Simulation summary

crystal	space group	system	theory	quadrupole coupling constant CQ(²⁷Al) [MHz]	quadrupolar asymmetry parameter ηQ	Voronoi spin population of the atom [electrons]	s-orbital spin population in the atom's PAW sphere [electrons]	p-orbital spin population in the atom's PAW sphere [electrons]	d-orbital spin population in the atom's PAW sphere [electrons]
wurtzite AlN	P63mc	Be on Al's site next to Ca on Al's site, charge -1, spin 1/2, about C1 symmetry, nucleus: Al with 4 N at 1.86 to 1.90 Å, 1.9 Å from the atom with the most spin	HSE06 hybrid DFT	-4.37	0.52	-0.001	-0.003	-0.006	0.004